Computed values

GeTe2 in I-42d
functional: r²SCAN+rVV10
calculated Kane energy at the minimum direct band gap: 0.00 eV
calculated energy of the absorption threshold above the fundamental gap: 0.94 eV

sodium titanium sulfide (Na2TiS3) in C2/m
functional: r²SCAN+rVV10
calculated Kane energy at the minimum direct band gap: 0.00 eV
calculated energy of the absorption threshold above the fundamental gap: 0.23 eV

barium gallium selenide (Ba3Ga2Se6) in C2/c
functional: r²SCAN+rVV10
calculated Kane energy at the minimum direct band gap: 0.00 eV

CsBr4Cl in P21/m
functional: r²SCAN+rVV10
calculated Kane energy at the minimum direct band gap: 0.01 eV

GeTe (germanium(II) telluride) in Pmc21
functional: r²SCAN+rVV10
calculated Kane energy at the minimum direct band gap: 5.73 eV
calculated energy of the absorption threshold above the fundamental gap: 0.19 eV

sodium magnesium tin sulfide (Na2MgSnS4) in P2/m
functional: r²SCAN+rVV10
calculated Kane energy at the minimum direct band gap: 0.54 eV
calculated energy of the absorption threshold above the fundamental gap: 0.54 eV

potassium indium sulfide (KInS2) in R-3m
functional: r2SCAN
calculated Kane energy at the minimum direct band gap: 0.00 eV
calculated energy of the absorption threshold above the fundamental gap: 0.34 eV

Tl2SBr6 in Fm-3m
functional: r²SCAN+rVV10
calculated Kane energy at the minimum direct band gap: 1.17 eV
calculated energy of the absorption threshold above the fundamental gap: 0.36 eV